Formula	Space group	Case	Functional	Result	lab value
orthorhombic Ge3O9Sn2Zr	Cmmm	-	DFT-PBEsol	E_form -1.54 eV/atom	-
SnGe6C	P3m1	-	DFT-r2SCAN	atomic volume 21.1 Å^3/atom	-
orthorhombic HfCoSi2 (hafnium cobalt silicide)	Pmma	-	SevenNet-l3i5 (machine-learned potential)	atomic volume 15.1 Å^3/atom	-
trigonal AsGa6N5	P31m	(0001) in-plane biaxial strain of +0.8%	GFN1-xTB (tight binding)	E_strain 1.040 meV/atom; average in-plane stress (tensile positive) 1.429 GPa	-
MgZnO2	P3m1	-1.5% biaxial strain in the (0001) plane	DFT-PBEsol	atomic volume 11.7 Å^3/atom	-
hexagonal As4CdGeP2	P-6m2	external pressure of 12 GPa	DFT-PBEsol	electronic density of states near the Fermi level (within about 0.2 eV) 0.265 states/eV per atom	-
WS2 (tungsten sulfide)	-	ultrathin sheet	HSE06@PBE	theoretical electronic band gap 2.56 eV	-
Re2O4Cl5	P1	+1.5% biaxial strain in the (001) plane	rev-vdW-DF2	largest local magnetic moment (spin contribution) 0.708 μB; E_strain 0.145 meV/atom; average in-plane stress (tensile positive) 0.277 GPa	-
Ni3Ga	Pm-3m	-	DFT-PBEsol	atomic volume 11.1 Å^3/atom	-
hexagonal Na3Sb	P63/mmc	-	HSEsol	theoretical lowest direct bandgap 1.039 eV	band gap 1.1 eV (hexagonal, n-type photocathode)
MgZn5O6	P31m	-0.75% biaxial strain in the (0001) plane	DFT-PBE	theoretical electronic band gap 1.12 eV	-
VSSe	-	sheet	PW91	electronic density of states near the Fermi level (within about 0.2 eV) 0.562 states/eV per atom; spin polarization near EF -4.65 %; largest local magnetic moment (spin contribution) 0.542 μB	-